DFT results

adsorbed TiCl4 on bare Nb(110) (not dissociated, surface concentration 0.81E14 cm-2) was studied in rev-vdW-DF2, where its length of the shortest adsorbate-to-surface Ti-Nb bond equals 2.61 Å.